Relaxed structures from a DFT study of interstitial H in amorphous Sn-Zn oxide (Sn:Zn = 2:1)

They can include metastable forms and reference structures, such as a clean host or a free molecule. Learned potentials proposed many of the starting structures, and made any amorphous part.

A periodic cell (HO95Sn38Zn19, charge -1), relaxed in r2SCAN:
153
Lattice="12.5189 0 0 0 12.5189 0 0 0 12.5189" pbc="T T T"
O 9.466 9.795 0.006
O 6.165 10.524 0.011
Sn 4.622 5.69 0.099
O 0.578 5.751 0.102
Sn 4.761 11.911 0.201
O 7.955 2.852 0.32
O 8.179 0.226 0.501
O 3.292 0.863 0.457
O 11.088 3.907 0.599
O 11.145 0.164 0.748
O 1.408 8.632 0.798
Sn 7.918 10.696 0.772
O 8.695 5.692 0.888
Sn 11.649 2.034 1.2
O 3.155 6.617 1.243
O 7.652 8.34 1.223
Zn 4.847 2.04 1.291
O 3.503 10.78 1.483
Sn 1.858 12.221 1.547
Sn 3.418 8.72 1.573
Zn 12.209 5.189 1.809
O 5.74 5.7 1.775
Zn 9.55 8.581 1.856
O 5.614 0.032 1.975
Sn 8.159 1.669 1.993
O 0.808 1.441 2.168
O 0.5 10.987 2.254
Zn 11.006 11.468 2.259
O 10.029 2.092 2.405
O 6.468 2.627 2.477
O 8.794 10.995 2.529
O 3.848 3.045 2.618
O 12.178 7.066 2.627
Sn 0.416 8.965 2.574
O 1.207 4.202 2.658
Sn 6.858 7.169 2.668
O 5.131 8.455 2.729
O 10.969 9.519 2.662
Zn 9.158 5.362 2.771
Zn 2.36 5.706 3.138
O 2.872 0.283 3.174
Sn 5.445 4.176 3.193
O 10.869 4.865 3.339
O 8.912 7.304 3.308
O 2.342 8.624 3.284
Sn 2.051 2.505 3.483
Sn 4.636 12.024 3.599
O 7.189 5.206 3.741
O 7.874 0.821 3.807
O 4.024 5.311 4.093
O 6.458 10.74 4.43
Sn 11.842 6.175 4.461
Sn 8.417 11.428 4.452
O 10.619 11.883 4.505
O 6.785 7.767 4.629
O 0.28 9.331 4.641
O 1.29 6.497 4.709
Zn 10.984 9.802 4.737
Sn 5.222 9.009 4.75
O 3.977 10.587 4.843
H 2.695 1.711 4.881
O 0.099 1.788 4.944
O 5.247 0.591 5.188
O 5.726 3.425 5.172
O 2.012 3.914 5.221
O 9.115 9.717 5.27
O 10.81 7.62 5.447
Sn 8.737 7.724 5.383
Sn 1.815 8.322 5.403
Sn 6.961 1.633 5.453
O 3.756 7.784 5.548
O 8.872 5.733 5.776
Sn 7.083 4.898 5.863
Sn 11.501 0.444 5.997
Sn 3.764 4.587 5.997
O 11.722 4.813 6.01
O 8.183 0.009 6.15
O 8.272 3.127 6.086
Sn 0.422 3.248 6.266
O 5.402 5.884 6.281
Zn 5.354 11.395 6.323
Zn 9.975 4.316 6.631
O 5.664 8.971 6.848
O 2.215 9.628 6.86
O 0.505 12.217 7.076
O 11.323 2.188 7.176
O 0.891 7.338 7.329
Zn 11.366 7.947 7.273
O 6.434 1.673 7.398
Sn 4.503 7.356 7.426
O 8.334 7.799 7.361
Zn 2.284 11.5 7.375
O 3.726 3.19 7.451
O 10.46 11.909 7.484
Zn 4.455 1.468 7.606
O 3.226 5.785 7.624
O 4.093 11.993 7.708
O 6.614 11.184 7.827
O 1.214 4.042 7.85
O 7.018 4.712 7.91
O 12.05 9.481 8.073
Sn 8.487 11.992 8.138
Sn 7.722 2.922 8.307
Zn 0.264 5.665 8.347
Sn 7.152 9.042 8.341
O 10.991 6.426 8.363
O 9.524 3.991 8.544
O 8.997 1.37 8.597
Sn 1.449 8.846 8.589
Sn 12.024 11.367 8.751
O 3.475 8.334 8.931
O 8.766 10.147 8.914
O 5.903 7.256 8.981
Sn 2.814 4.292 9.066
Sn 10.769 2.181 9.241
O 1.526 10.86 9.226
O 4.777 1.126 9.501
Sn 5.385 11.733 9.462
O 12.044 3.563 9.618
Zn 6.359 5.433 9.615
Sn 9.53 5.985 9.555
O 11.86 0.598 9.821
O 4.72 4.439 9.815
O 5.893 9.699 9.831
O 1.336 5.422 10.102
O 7.378 12.347 10.064
O 6.909 2.775 10.164
O 2.811 2.736 10.435
O 8.868 7.729 10.403
O 11.245 10.636 10.458
Sn 4.753 8.159 10.561
O 1.188 8.535 10.568
Zn 9.74 9.488 10.582
O 8.02 5.215 10.69
Sn 4.87 2.646 10.766
O 4.011 11.405 10.912
O 9.641 2.355 11.014
O 10.639 5.348 11.104
O 3.498 6.448 11.097
Zn 2.17 10.482 11.097
Sn 7.786 1.367 11.347
Sn 12.484 4.33 11.344
Zn 1.91 1.39 11.525
Zn 11.797 12.016 11.625
O 5.956 6.97 11.749
Sn 1.763 7.172 11.885
O 5.749 1.209 12.049
O 3.602 8.917 12.02
O 0.427 2.491 12.145
Sn 9.247 4.224 12.14
Zn 7.94 7.12 12.085
O 1.271 11.998 12.06
O 4.778 3.73 12.502

A periodic cell (HO95Sn38Zn19, charge -1), relaxed in HSE06:
153
Lattice="12.5189 0 0 0 12.5189 0 0 0 12.5189" pbc="T T T"
Sn 4.695 5.708 0.014
O 6.115 10.542 0.036
O 9.505 10.15 0.091
O 0.635 5.679 0.176
Sn 4.732 11.947 0.214
O 7.974 2.853 0.309
O 11.072 0.252 0.497
O 3.279 0.881 0.514
O 8.115 0.272 0.601
O 11.104 3.864 0.594
O 1.441 8.557 0.737
Sn 7.817 10.779 0.831
O 8.671 5.616 0.877
O 3.25 6.701 1.014
Sn 11.615 1.997 1.205
Zn 4.837 2.097 1.264
O 7.639 8.328 1.276
Zn 10.96 11.07 1.342
O 3.448 10.788 1.418
Sn 3.456 8.724 1.46
Sn 1.817 12.194 1.461
O 5.712 5.708 1.766
Zn 12.243 5.168 1.869
O 0.424 10.896 1.891
Sn 8.144 1.736 2.025
O 5.527 12.514 2.031
O 0.752 1.369 2.135
Zn 9.359 8.692 2.146
O 10.015 2.114 2.401
Sn 0.411 8.93 2.44
O 6.45 2.66 2.495
O 10.974 9.511 2.524
O 3.804 3.03 2.615
O 8.573 10.736 2.629
Zn 9.18 5.38 2.739
O 12.255 7.046 2.674
Sn 6.798 7.149 2.712
O 5.129 8.478 2.711
O 1.123 4.059 2.797
O 2.708 0.22 3.19
Sn 5.371 4.192 3.184
O 2.356 8.679 3.15
O 10.88 4.931 3.362
O 8.867 7.258 3.368
Sn 2.008 2.345 3.496
Sn 4.504 12.05 3.623
Zn 2.165 5.406 3.69
O 7.832 0.788 3.784
O 7.112 5.218 3.752
O 4.023 5.326 4.144
Sn 11.813 6.245 4.506
O 0.305 9.432 4.465
Sn 8.429 11.448 4.486
O 6.794 7.822 4.632
Zn 11.037 10.005 4.585
O 6.424 10.775 4.607
O 10.574 11.968 4.617
Sn 5.251 9.058 4.736
O 3.88 10.533 4.746
H 2.867 1.847 4.895
O 1.223 6.677 4.891
O 0.26 1.794 4.976
Sn 1.947 8.543 5.135
O 5.176 0.604 5.17
O 5.632 3.436 5.17
O 9.179 9.721 5.187
O 2.056 4.025 5.305
Sn 6.907 1.617 5.419
Sn 8.738 7.769 5.415
O 10.805 7.641 5.499
O 3.792 7.825 5.485
Sn 7.1 4.853 5.83
O 8.838 5.779 5.786
Sn 11.583 0.454 6.01
O 8.171 3.079 5.971
Sn 3.882 4.525 6.046
O 11.753 4.847 6.019
O 8.132 12.509 6.164
Sn 0.452 3.3 6.278
O 5.449 5.892 6.298
Zn 5.454 11.432 6.341
O 5.619 9.013 6.847
O 2.075 9.472 6.849
Zn 10.045 4.784 6.934
O 0.551 12.092 7.015
O 11.434 2.143 7.155
Zn 11.429 7.834 7.322
O 6.413 1.635 7.365
Sn 4.485 7.361 7.379
O 8.303 7.9 7.36
Zn 2.34 11.344 7.406
O 3.74 3.151 7.482
O 10.5 11.89 7.476
Zn 4.439 1.416 7.622
O 3.273 5.748 7.622
O 4.13 11.935 7.71
O 0.706 7.081 7.764
O 7.056 4.635 7.857
O 6.658 11.2 7.884
O 1.206 3.878 7.97
O 12.018 9.407 8.141
Sn 8.555 11.947 8.118
Sn 7.746 2.84 8.24
O 10.711 6.263 8.277
Sn 7.094 9.101 8.316
O 9.524 3.775 8.483
O 8.991 1.273 8.646
Zn 0.151 5.439 8.594
Sn 1.399 8.705 8.639
Sn 12.063 11.322 8.688
O 5.911 7.277 8.935
O 3.474 8.335 8.872
O 8.748 10.138 8.953
Sn 2.858 4.274 9.068
Sn 10.762 2.223 9.159
O 1.54 10.748 9.206
O 4.852 1.122 9.494
Zn 6.406 5.433 9.492
Sn 5.44 11.746 9.512
O 11.963 0.69 9.628
O 11.883 3.728 9.681
O 4.778 4.429 9.782
Sn 9.574 6.242 9.81
O 5.875 9.704 9.828
O 6.968 2.753 10.141
O 1.413 5.286 10.247
O 7.388 12.306 10.179
O 2.906 2.723 10.427
O 11.277 10.784 10.441
Sn 4.746 8.145 10.501
O 8.072 5.258 10.642
O 1.202 8.425 10.608
Sn 4.949 2.656 10.734
O 8.964 7.888 10.681
Zn 9.736 9.711 10.668
O 4.031 11.487 10.914
O 9.661 2.357 11.001
O 3.57 6.457 10.982
Zn 2.229 10.45 11.07
O 10.682 5.447 11.236
Sn 7.814 1.363 11.362
Sn 12.511 4.276 11.437
Zn 11.942 12.319 11.394
Zn 2.001 1.422 11.512
O 5.992 7.009 11.716
Sn 1.823 7.056 11.88
O 3.646 8.996 11.93
O 1.336 12.049 11.957
O 5.743 1.234 12.077
O 0.433 2.436 12.131
Sn 9.272 4.196 12.108
Zn 7.921 7.125 12.22
O 4.822 3.76 12.457

A periodic cell (HO95Sn38Zn19, charge -1), relaxed in r2SCAN:
153
Lattice="12.5189 0 0 0 12.5189 0 0 0 12.5189" pbc="T T T"
O 0.615 5.703 0.026
Sn 4.623 5.606 0.084
O 9.328 9.847 0.06
Sn 4.704 11.992 0.216
O 8.078 2.769 0.293
O 5.948 10.479 0.285
O 3.211 0.892 0.395
O 11.08 3.959 0.547
O 8.089 0.195 0.686
O 1.29 8.791 0.674
O 11.063 0.216 0.768
O 8.679 5.69 0.766
Sn 7.758 10.685 0.856
Sn 11.563 2.102 1.164
O 3.084 6.594 1.182
O 7.561 8.322 1.229
Zn 4.984 2.108 1.254
O 3.411 10.87 1.502
Sn 3.43 8.81 1.55
Sn 1.849 12.294 1.584
Zn 12.168 5.267 1.713
O 5.636 5.804 1.813
O 5.401 0.224 2.038
O 0.773 1.544 2.038
Zn 9.438 8.752 2.015
Sn 8.169 1.723 2.058
Zn 11.162 11.608 2.378
O 10.038 2.13 2.482
O 6.536 2.78 2.482
O 3.859 3.133 2.494
O 0.595 11.075 2.494
O 12.209 7.103 2.6
Sn 0.427 9.005 2.577
O 11.01 9.619 2.629
O 1.153 4.329 2.686
Zn 9.061 5.498 2.669
O 8.575 10.668 2.652
Sn 6.737 7.303 2.771
O 5.044 8.571 2.784
Zn 2.34 5.899 3.05
Sn 5.414 4.269 3.205
O 10.773 4.958 3.2
O 2.296 8.416 3.163
O 2.781 0.617 3.305
Sn 2.045 2.606 3.25
O 8.835 7.394 3.349
O 7.124 5.355 3.746
O 7.784 0.754 3.793
Sn 4.593 12.242 3.778
O 3.909 5.312 4.096
O 6.207 10.893 4.335
Sn 11.77 6.169 4.388
O 10.65 11.867 4.417
Sn 8.242 11.353 4.489
O 1.234 6.332 4.741
O 6.717 8.025 4.682
O 0.314 9.256 4.67
Zn 10.989 9.795 4.716
O 3.612 10.758 4.738
O 0.217 1.689 4.808
Sn 5.038 9.234 4.807
O 2.302 3.298 5.146
O 5.667 3.513 5.16
O 5.114 0.86 5.304
O 9.126 9.748 5.315
O 10.789 7.624 5.445
Sn 8.664 7.786 5.438
Sn 6.986 1.571 5.51
O 3.713 7.767 5.461
Sn 1.73 8.106 5.508
O 8.873 5.778 5.732
O 11.762 4.692 5.828
Sn 11.595 0.371 5.894
Sn 7.115 4.879 5.852
O 8.224 3.111 5.997
Sn 3.853 4.523 5.971
Sn 0.493 3.153 6.144
O 5.465 5.926 6.23
O 8.166 12.454 6.169
Zn 2.346 11.306 6.275
Zn 10.098 4.661 6.745
O 5.386 9.179 6.827
O 2.225 9.492 6.862
O 0.625 12.043 6.875
O 11.51 2.063 7.103
O 0.869 7.296 7.349
Zn 11.347 7.96 7.295
Zn 4.546 1.411 7.432
O 6.482 1.65 7.441
Sn 4.564 7.387 7.359
O 8.324 7.798 7.416
O 10.591 11.843 7.414
O 3.814 3.189 7.462
O 3.283 5.803 7.546
O 1.333 4.094 7.622
Zn 5.208 10.95 7.61
O 3.666 12.025 7.614
O 7.139 4.726 7.9
O 7.006 10.813 8.024
O 10.889 6.277 8.144
O 12.113 9.418 8.157
Sn 8.665 11.892 8.209
Sn 7.783 2.901 8.28
Zn 0.257 5.581 8.273
O 9.082 1.36 8.398
O 9.598 3.931 8.472
Sn 1.527 8.799 8.64
Sn 12.15 11.33 8.688
O 5.907 7.222 8.903
Sn 7.541 8.916 8.867
Sn 2.889 4.326 9.015
O 3.507 8.297 8.958
O 9.244 10.054 8.985
Sn 10.799 2.196 9.116
O 4.625 1.106 9.405
O 1.55 10.748 9.38
O 12.13 3.555 9.457
Sn 9.48 5.961 9.48
Zn 6.396 5.456 9.599
Sn 2.905 12.455 9.559
O 11.859 0.582 9.693
O 4.844 4.375 9.716
O 1.34 5.406 9.964
O 6.997 2.52 10.115
O 8.571 7.628 10.245
O 6.102 9.499 10.187
O 8.487 12.142 10.377
O 2.854 2.953 10.535
H 4.941 10.799 10.523
O 8.069 5.011 10.568
Sn 4.809 8.034 10.551
O 1.039 8.298 10.553
O 11.618 10.681 10.64
Sn 4.953 2.593 10.67
Zn 9.712 10.357 10.816
O 4.136 11.277 10.859
O 9.769 2.385 10.956
O 10.673 5.377 10.992
O 3.51 6.295 11.039
Sn 12.51 4.343 11.205
Sn 7.969 1.255 11.382
Zn 1.877 1.489 11.444
Zn 0.859 10.069 11.494
Zn 11.825 12.41 11.56
O 5.994 6.752 11.659
Sn 1.871 7.133 11.933
O 5.793 1.124 11.989
O 0.31 2.458 12.018
Sn 9.274 4.214 12.051
Zn 7.894 7.151 12.124
O 3.63 8.676 12.072
O 1.14 11.898 12.223
O 4.958 3.675 12.441

A periodic cell (HO95Sn38Zn19, charge -1), relaxed in HSE06:
153
Lattice="12.5189 0 0 0 12.5189 0 0 0 12.5189" pbc="T T T"
Sn 4.617 5.619 0.087
O 9.298 9.851 0.07
Sn 4.711 12.006 0.221
O 8.098 2.768 0.295
O 5.981 10.523 0.268
O 3.217 0.885 0.401
O 11.087 3.95 0.546
O 8.098 0.223 0.692
O 8.692 5.675 0.749
O 1.297 8.791 0.673
O 11.094 0.24 0.791
Sn 7.768 10.732 0.861
Zn 5.024 2.12 1.243
Sn 11.587 2.117 1.181
O 3.09 6.6 1.172
O 7.547 8.298 1.24
Sn 3.435 8.822 1.543
O 3.421 10.872 1.486
Sn 1.868 12.299 1.592
Zn 12.185 5.28 1.704
O 5.629 5.809 1.813
O 5.398 0.218 2.045
Zn 9.425 8.778 2.027
O 0.792 1.559 2.053
Sn 8.189 1.737 2.066
Zn 11.219 11.63 2.411
O 10.048 2.149 2.473
O 6.563 2.798 2.477
O 3.89 3.139 2.483
O 0.635 11.07 2.506
O 12.223 7.114 2.605
Sn 0.439 9.005 2.578
O 11.03 9.632 2.612
O 1.185 4.336 2.652
Zn 9.073 5.524 2.652
O 8.553 10.67 2.656
Sn 6.725 7.308 2.775
O 5.032 8.572 2.787
Zn 2.341 5.922 3.058
O 2.302 8.419 3.137
Sn 2.084 2.632 3.222
Sn 5.426 4.277 3.203
O 10.784 4.991 3.195
O 2.803 0.635 3.294
O 8.824 7.402 3.356
O 7.106 5.372 3.748
O 7.806 0.75 3.791
Sn 4.598 12.249 3.782
O 3.905 5.296 4.09
O 6.196 10.887 4.334
Sn 11.765 6.19 4.388
O 10.686 11.864 4.447
Sn 8.21 11.338 4.49
O 1.216 6.346 4.747
O 6.704 8.035 4.671
O 0.312 9.223 4.664
Zn 10.99 9.806 4.695
O 3.625 10.771 4.741
O 0.195 1.661 4.844
Sn 5.021 9.232 4.804
O 2.274 3.306 5.119
O 5.65 3.525 5.147
O 5.148 0.865 5.284
O 9.118 9.74 5.274
Sn 8.646 7.789 5.43
Sn 7.013 1.548 5.514
O 10.773 7.611 5.458
O 3.687 7.777 5.464
Sn 1.71 8.097 5.537
O 8.831 5.79 5.748
O 11.752 4.692 5.811
Sn 7.095 4.868 5.848
Sn 11.592 0.361 5.932
O 8.203 3.109 5.97
Sn 3.851 4.51 5.951
Sn 0.469 3.149 6.123
O 5.453 5.92 6.223
O 8.165 12.432 6.165
Zn 2.35 11.305 6.31
Zn 10.087 4.687 6.739
O 5.358 9.163 6.815
O 2.196 9.489 6.871
O 0.611 12.03 6.908
O 11.498 2.057 7.112
Sn 4.551 7.368 7.347
Zn 11.33 7.958 7.316
Zn 4.565 1.413 7.447
O 6.497 1.648 7.432
O 3.79 3.175 7.428
O 0.861 7.302 7.363
O 8.309 7.846 7.393
O 3.272 5.775 7.515
O 10.584 11.839 7.45
O 1.308 4.052 7.613
Zn 5.209 10.914 7.634
O 3.679 12.018 7.639
O 7.117 4.694 7.884
O 7.018 10.803 8.028
O 10.876 6.268 8.158
O 12.107 9.415 8.185
Sn 8.663 11.886 8.233
Sn 7.783 2.894 8.283
Zn 0.264 5.567 8.264
O 9.074 1.354 8.395
O 9.584 3.927 8.46
Sn 1.518 8.8 8.65
Sn 12.155 11.328 8.707
O 5.881 7.201 8.888
O 3.491 8.267 8.942
Sn 7.544 8.911 8.871
Sn 2.881 4.293 8.98
O 9.223 10.057 9.022
Sn 10.79 2.187 9.11
O 4.634 1.113 9.414
O 1.548 10.738 9.388
O 12.095 3.552 9.473
Sn 9.494 5.936 9.502
Zn 6.393 5.44 9.583
Sn 2.924 12.454 9.574
O 11.847 0.581 9.695
O 4.826 4.366 9.689
O 1.353 5.358 9.941
O 6.989 2.52 10.11
O 8.558 7.596 10.22
O 6.072 9.469 10.151
O 8.473 12.168 10.385
O 2.863 2.939 10.505
Sn 4.791 8.006 10.53
H 4.948 10.78 10.55
O 8.082 4.991 10.562
O 1.06 8.287 10.559
Sn 4.947 2.606 10.663
O 11.625 10.693 10.654
Zn 9.727 10.361 10.837
O 9.752 2.39 10.939
O 4.162 11.289 10.871
O 10.682 5.367 11.002
O 3.498 6.302 11.054
Sn 0.007 4.341 11.197
Sn 7.963 1.275 11.382
Zn 1.891 1.501 11.454
Zn 0.867 10.072 11.495
O 5.979 6.739 11.641
Zn 11.847 12.424 11.574
O 5.789 1.145 11.997
O 0.329 2.48 12.033
Sn 9.288 4.203 12.048
Sn 1.881 7.146 11.953
Zn 7.874 7.134 12.131
O 3.655 8.665 12.077
O 1.143 11.899 12.252
O 4.941 3.697 12.419
O 0.615 5.717 12.514

A periodic cell (O95Sn38Zn19), relaxed in r2SCAN:
152
Lattice="12.5189 0 0 0 12.5189 0 0 0 12.5189" pbc="T T T"
O 0.569 5.631 0.04
O 9.483 9.77 0.038
Sn 4.767 11.878 0.134
O 8.021 2.614 0.242
O 3.335 0.883 0.354
O 5.869 10.295 0.503
O 8.048 0.02 0.583
O 11.018 3.87 0.621
O 1.333 8.736 0.626
O 11.142 0.136 0.68
O 8.62 5.592 0.744
Sn 7.772 10.444 0.692
O 3.107 6.51 1.12
O 7.626 8.229 1.134
Sn 11.534 2.022 1.171
Zn 4.877 2.068 1.307
O 3.41 10.822 1.4
Sn 3.452 8.723 1.491
Sn 1.897 12.301 1.528
O 5.674 5.72 1.734
Zn 12.212 5.196 1.754
O 5.433 0.202 1.953
O 0.797 1.543 1.999
Sn 8.081 1.557 1.997
Zn 9.54 8.722 1.988
O 0.645 11.026 2.339
Zn 11.214 11.565 2.32
O 9.963 1.943 2.425
O 6.521 2.689 2.556
O 3.824 3.108 2.571
Zn 9.184 5.445 2.578
O 12.233 7.089 2.598
Sn 0.496 8.966 2.569
O 8.519 10.574 2.556
Sn 6.808 7.205 2.69
O 5.077 8.45 2.715
O 11.076 9.607 2.656
O 1.186 4.336 2.761
Zn 2.387 5.917 3.077
O 2.358 8.318 3.105
Sn 5.402 4.246 3.21
O 2.781 0.581 3.256
O 10.835 4.928 3.26
O 8.916 7.327 3.254
Sn 1.995 2.59 3.356
O 7.118 5.325 3.739
Sn 4.579 12.182 3.663
O 7.826 0.697 3.829
O 3.971 5.369 4.136
O 6.156 10.857 4.33
Sn 11.807 6.212 4.413
Sn 8.177 11.277 4.382
O 10.827 11.892 4.373
O 6.817 8.027 4.567
O 3.594 10.67 4.567
Sn 5.022 9.117 4.68
O 0.447 9.312 4.657
Zn 11.095 9.805 4.735
O 0.398 1.818 4.785
O 1.263 6.363 4.78
O 5.064 0.84 5.167
O 2.396 3.38 5.224
O 5.655 3.54 5.203
O 9.185 9.784 5.219
Sn 8.763 7.795 5.314
Sn 6.876 1.598 5.448
O 10.846 7.682 5.448
O 3.721 7.761 5.533
Sn 1.732 8.107 5.618
O 8.876 5.802 5.738
Sn 11.766 0.414 5.796
O 11.834 4.739 5.873
Sn 7.126 4.897 5.851
O 8.162 3.065 6.011
Sn 3.896 4.647 6.066
Zn 2.482 11.275 6.128
Sn 0.613 3.255 6.234
O 7.785 12.189 6.207
O 5.544 6.033 6.268
O 5.54 9.261 6.632
Zn 10.168 4.796 6.744
Zn 5.957 11.185 6.829
O 0.782 12.069 6.794
O 2.34 9.545 6.907
O 11.637 2.051 7.051
O 8.712 8.014 7.344
O 4.103 11.909 7.326
O 10.689 11.855 7.318
O 6.374 1.628 7.405
O 1.136 7.303 7.438
Sn 4.708 7.571 7.411
Zn 4.434 1.492 7.478
O 3.848 3.297 7.552
O 1.445 4.281 7.672
Zn 10.717 8.318 7.718
O 3.503 5.941 7.757
O 7.181 4.757 7.931
O 12.25 9.445 8.095
Sn 7.742 2.866 8.222
Zn 0.265 5.73 8.235
O 10.901 6.359 8.177
Sn 8.805 11.803 8.203
O 9.088 1.32 8.266
O 7.113 10.715 8.314
O 9.622 3.876 8.381
Sn 12.29 11.375 8.592
Sn 1.645 8.819 8.658
O 6.131 7.505 8.901
Sn 10.807 2.156 9.038
O 3.779 8.651 9.046
Sn 7.819 8.842 8.97
O 9.562 9.959 8.96
Sn 2.958 4.511 9.194
Sn 3.646 11.618 9.246
O 1.775 10.913 9.284
O 12.129 3.519 9.405
O 4.144 0.99 9.459
Sn 9.538 5.72 9.476
O 11.965 0.593 9.591
Zn 6.377 5.574 9.638
O 4.968 4.274 9.753
O 6.948 2.293 10.003
O 1.202 5.492 10.001
O 8.779 7.434 10.184
O 8.76 12.079 10.318
O 1.208 8.363 10.549
O 2.852 2.964 10.571
O 8.055 4.857 10.558
O 11.848 10.703 10.588
Sn 4.938 2.485 10.679
Sn 5.123 8.589 10.682
O 6.947 9.328 10.748
Zn 9.947 10.386 10.843
O 4.414 10.821 10.846
O 9.746 2.315 10.882
O 10.66 5.231 11.038
O 3.389 5.92 11
Sn 12.483 4.286 11.181
Sn 8.002 1.122 11.309
O 5.951 6.746 11.495
Zn 11.968 12.484 11.471
Zn 1.968 1.591 11.591
Zn 0.938 10.059 11.613
O 5.819 0.911 11.787
Sn 1.887 6.976 11.851
O 0.258 2.397 11.976
Zn 7.9 7.085 12.012
O 3.706 8.445 12.048
Sn 9.232 4.091 12.077
O 1.307 12.009 12.091
O 4.992 3.555 12.453
Sn 4.652 5.541 12.509
